We ran optB86b-vdW on RhNiMgIn intermetallic in Pmmm, #47 and found that its calculated bandgap is 0.00 eV.
We ran PBE0 on Ra2SrBr6 in P-62m and found that its calculated bandgap is 5.46 eV.
We ran HSE12s on Y$_3$Zn$_2$In intermetallic in P4/mmm, #123 and found that its calculated bandgap is 0.00 eV.
When tungsten ruthenium nitride (WRu$_3$N$_4$) in Cmm2, #35 is calculated with PBEsol, the calculated bandgap is 0.00 eV.